InGaZnO4 (amorphous), Zn atom (with a share of the trapped electrons; neighbours O at 2.07, 2.09 and 2.11 Å; nearest metal Zn at 2.79 Å; 1.62 Å from the defect) at an O vacancy (charge 0; the missing O was bonded to 1 In and 3 Zn; nearest metals Zn at 1.6 Å, In at 1.7 Å, Zn at 1.8 Å, Zn at 2.8 Å and Zn at 3.3 Å)
functional: r2SCAN ΔSCF
remark: not checked against measurements; a learned potential made the glass; includes a lasting rearrangement of the glass
core-electron binding energy shift ΔCEBE of Zn 2p from the Zn mean in the defect-free film: 0.30 eV

baddeleyite-type HfO2, (H(i)–N(O)) defect complex, O sublattice position coordinated by 4 Hf atoms, mean separation 2.20 Å, total spin magnetization 1 μB (charge state -1), 0 μB (charge state -2), metastable state of the -1 defect
functional: r2SCAN + one-dimensional multiphonon theory with HSE06 coupling
remark: one charge is never the lowest (negative U); the pair isn't bound at some charges; depends on where the coupling is taken; such values missed their lab check badly, and real capture can be far faster
direct non-radiative multiphonon capture cross-section for electrons at 300 K, defect initially in charge state -1: 1.7e-17 cm²

tetragonal BaTiO3(001) thin film (space group P4mm) with platinum (001) top and bottom electrodes shorted together, 17 cation planes with TiO2 outermost, ε_biaxial = -1%, Pt in the fcc structure strained to the film's in-plane cell, sharp-interface monodomain model
functional: RPBE on r2SCAN+rVV10 geometries
remark: the same calculation in HSE06 missed its lab check; sensitive to the k-mesh; carriers spilled into the film in r2SCAN+rVV10, so barriers and fields reflect a pinned band edge, not the interface
conduction-band offset from the electrode Fermi level (P away from the interface): 0.38 eV
electron barrier height for polarization directed toward the interface: -0.31 eV
hole barrier height for polarization directed away from the interface: 1.54 eV
hole Schottky barrier height with polarization pointing toward the interface: 2.22 eV

gas-phase electron-impact ion-pair formation C2Cl4 + e⁻ → CCl2⁺ + CCl2⁻ + e⁻, parent molecule: tetrachloroethylene
functional: CCSD(T)//ωB97X-D3(BJ)
remark: not checked against measurements
reaction threshold energy from thermochemistry at 0 K: 12.52 eV

gas-phase dissociation nBuOH⁺ (rearranged) → nPr + CH2OH⁺, parent molecule: 1-butanol
functional: ωB97M-V//ωB97X-D3(BJ)
remark: not checked against measurements
D(0 K): 1.68 eV

clean Si(001)-2x1, one Sb in the nearest non-bonded like site of the top layer, reaction Si2H6(g) → Si2H5* + H* (dissociative adsorption) at the two atoms of one dimer (bare Si and bare Si), 2.36 nm² surface cell
functional: transition-state theory on HSE06-D3(BJ)//r2SCAN+rVV10
remark: r2SCAN+rVV10 missed its lab check on barriers
decadic logarithm of the rate per available site in 1/s, from the gas phase over the barrier, at 1 Torr and 600 °C: 4.3
decadic logarithm of the rate per available site in 1/s, from the gas phase over the barrier, at 1 Torr and 800 °C: 3.8
decadic logarithm of the rate per available site in 1/s, from the gas phase over the barrier, at 1 Torr and 1000 °C: 3.4
log10 of the rate constant in s⁻¹ from the adsorbed state at 400 °C: 10.4
log10 of the rate constant in s⁻¹ from the adsorbed state at 600 °C: 10.6
log10 of the rate constant in s⁻¹ from the adsorbed state at 800 °C: 10.8

adsorbate-free Cu(111), band of the rock of CH2 bonded to C and S (mixed with the rock of CH3 bonded to C; one mode per cell) at the reacting site after the step EtSH → SEt* + H* (EtSH dissociates at a bond to H), cell area 0.9 nm²
functional: rev-vdW-DF2
remark: such values missed their lab check in r2SCAN+rVV10; the product may have lower forms
harmonic normal-mode frequency: 731 cm⁻¹

O-precovered Ir(111) (9.7 × 10¹⁴ O cm⁻²): H2* → 2 H*, surface cell area 1.03 nm²
functional: harmonic transition-state theory on RPBE//rev-vdW-DF2
remark: the barrier may be too high, as the path starts above the reactants' lowest state; a stray imaginary mode, so a lower structure may lie near; the layer rearranges into a higher form than its reference, and a lower one may exist; the search may have missed a lower arrangement of the layer; DFT didn't follow the whole path
log10(k1/s⁻¹), forward step, T = 200 °C: 6.1
log10(k1/s⁻¹), forward step, T = 300 °C: 7.1
log10(k1/s⁻¹), forward step, T = 400 °C: 7.9
log10 of the reactive uptake coefficient at 300 °C, excluding site blocking by the layer: -5.3

oxygen vacancy defect in an amorphous Al2O3 capacitor with top and bottom TiN(001) electrodes and 5.2 more oxygen atoms per nm², in the a-Al2O3 dielectric, 3.8 Å from the terminating plane of the electrode at interface 2, first shell of 3 Al, density per area 8.6×10¹³ cm⁻²
functional: LAK
remark: one site in one model; includes a wider rearrangement of the stack; another form of the defect shifts it differently; only its sign was checked against measurements
ΔΦe, positive for increasing effective work function: -0.52 eV

wet-etch reaction in which HF in water breaks the Si-Si bond of silicon modeled as a Si(OH)3-SiH3 cluster, 1 further explicit water, etchant at 1 mol/L, associative path
functional: LC-ωPBE-D3(BJ)/SMD//B3LYP-D4
remark: this method missed its lab check
ΔG‡(25 °C, largest rise from reactants or any earlier minimum): 116.0 kJ mol⁻¹
log10 of the per-bond transition state theory rate in s⁻¹ at 25 °C in 1 M etchant: -7.5

CH3CH2CH2/IrSi(011), Si-terminated, axes b < a < c
functional: rev-vdW-DF2
Bader charge on the adsorbate (net): -0.61 e
Δφ on adsorption at 1.57 nm² per adsorbate: -0.17 eV
maximum harmonic vibrational wavenumber of the adsorbate: 3005 cm⁻¹

wurtzite GaN (P63mc), interstitial N, net spin 1 μB at charge +2 and 2 μB at charge +1
functional: DD-r2SCAN + one-dimensional multiphonon theory with HSE06 coupling
remark: such values missed their lab check badly, and real capture can be far faster
σp(T = 300 K) for direct multiphonon capture of a hole at a defect of charge +1: 1.8e-18 cm²

alpha-Si3N4, Re(Si), 6c Wyckoff site, 4 N neighbors, mean distance 1.74 Å
functional: DD-RSH-CAM
remark: spin-orbit coupling matters here, and is left out; less sure for a partly filled d or f shell; a charge may not be stable; the carriers may be the host's own
(+3/+2) defect level above the top of the valence band: 0.14 eV
(+3/+2) defect level below the bottom of the conduction band: 7.11 eV

SiO2/Si3N4 interface, N atom (bonded to 4 Si at 1.74 to 2.02 Å; 2.4 Å from the defect's centre; 6.1 Å into the amorphous Si3N4 from the interface) at an N vacancy (charge -3; 4.6 Å into the amorphous Si3N4 from the interface) in a stack
functional: r2SCAN ΔSCF on HSE06 geometries
remark: atoms' shifts narrowly missed their lab check; one small model of the interface; atoms move off their sites
N 1s binding energy shift relative to the average inside the defect-free amorphous Si3N4: -1.85 eV

gaseous MoS⁻, anion of: molybdenum monosulfide
functional: ωB97M-V//ωB97X-D3(BJ)
spin multiplicity of the ground state: 6

amorphous SiO2 with 4.1 OH per nm², reaction [C4H9O3P]H* + Hf(MeCp)2Me(OMe) → [C4H9O3P]Hf(MeCp)2(OMe)* + CH4 (Hf(MeCp)2Me(OMe) = methoxo(methyl)bis(methylcyclopentadienyl)hafnium) at a full inhibitor layer of butylphosphonic acid (bound by BuPO3H2 + OH* → PC4H10O3* + H2O; 3.4 per nm²), 1.45 nm² cell, gas at 10 Pa
functional: transition-state theory on rev-vdW-DF2//r2SCAN+rVV10
remark: not checked against measurements; a spectator ligand has slipped on or left its metal; one patch of a glass that a learned potential made; the separated products may be too high; the slab has a lower form; with estimated vibrations
Arrhenius activation energy for desorption of the gaseous product at 250 °C: 0.81 eV
lg(k_des/s⁻¹) for gaseous product desorption, T = 250 °C: 6.8